Calculated properties

Compound  Space group  Case  Method  Result
SrMgAg2AlIn  C2/m, no. 12  -  SOGGA  density of electronic states g(E) within roughly 0.4 eV on either side of the Fermi level 0.415 states/eV per atom; ΔH_mix relative to SrMgAg2In2 (P-3m1) and SrMgAg2Al2 (P-3m1) -0.167 meV atom⁻¹
B5N2Sb2As  Cm, no. 8  -  DFT (PBEsol)  density of electronic states g(E) within roughly 0.4 eV on either side of the Fermi level 0.086 states/eV per atom; maximum zone-centre phonon frequency ω_max of the modelled cell 905.1 cm^-1
LaNiO3  R-3c, no. 167  -  DFT (PBEsol)  density of electronic states g(E) within roughly 0.4 eV on either side of the Fermi level 0.390 states/eV per atom; spin polarization P close to the Fermi level -11.41 %; highest spin moment of any atom 0.197 Bohr magnetons
Ga4Al2SbAs5  C2, no. 5  -  DFT (PBEsol)  density of electronic states g(E) within roughly 0.4 eV on either side of the Fermi level 0.353 states/eV per atom; maximum zone-centre phonon frequency ω_max of the modelled cell 287.0 cm^-1
Ge3P4  Fd-3m, no. 227  -  rev-vdW-DF2  density of electronic states g(E) within roughly 0.4 eV on either side of the Fermi level 0.519 states/eV per atom
CrWPt8Pd2  Fmmm, no. 69  -  r2SCAN+rVV10  density of electronic states g(E) within roughly 0.4 eV on either side of the Fermi level 1.011 states/eV per atom; spin polarization P close to the Fermi level 13.81 %; highest spin moment of any atom 2.841 Bohr magnetons; ΔH_mix relative to WPt4Pd (Pmmm) and CrPt4Pd (Pmmm) -0.213 meV atom⁻¹
WMo2Mn  Imm2, no. 44  -  DFT-LDA  density of electronic states g(E) within roughly 0.4 eV on either side of the Fermi level 1.129 states/eV per atom
Sc2FePd  P4/mmm, no. 123  -  OFR2  density of electronic states g(E) within roughly 0.4 eV on either side of the Fermi level 0.410 states/eV per atom
PtNiIrAl3  P4mm, no. 99  -  v2-sregTM  density of electronic states g(E) within roughly 0.4 eV on either side of the Fermi level 0.332 states/eV per atom
FeNi5Ga2  I4/mmm, no. 139  -  r2SCAN meta-GGA  density of electronic states g(E) within roughly 0.4 eV on either side of the Fermi level 0.598 states/eV per atom; spin polarization P close to the Fermi level -51.81 %; maximum zone-centre phonon frequency ω_max of the modelled cell 302.4 cm^-1; highest spin moment of any atom 2.866 Bohr magnetons
Ni3Sb  Pm-3m  -  r2SCAN meta-GGA  density of electronic states g(E) within roughly 0.4 eV on either side of the Fermi level 0.762 states/eV per atom; maximum zone-centre phonon frequency ω_max of the modelled cell 250.5 cm^-1
Ta3AlC2  P63/mmc  at 4 GPa  TM  density of electronic states g(E) within roughly 0.4 eV on either side of the Fermi level 0.174 states/eV per atom
Ga2Al4N3As3  Cm, no. 8  uniaxial [100] strain of +1.6%  DFT (PBEsol)  density of electronic states g(E) within roughly 0.4 eV on either side of the Fermi level 0.098 states/eV per atom; E_strain 1.142 meV atom⁻¹; tension-positive uniaxial stress 1.189 GPa
Pb5SnS5Te  P3m1, no. 156  (11-20) in-plane biaxial strain of -3%  rVV10  density of electronic states g(E) within roughly 0.4 eV on either side of the Fermi level 0.083 states/eV per atom
TaNb2Pd6Al3  Cmmm  -  SCAN  density of electronic states g(E) within roughly 0.4 eV on either side of the Fermi level 0.574 states/eV per atom
V5In  Cmmm  -  HSE06 hybrid DFT  density of electronic states g(E) within roughly 0.4 eV on either side of the Fermi level 0.533 states/eV per atom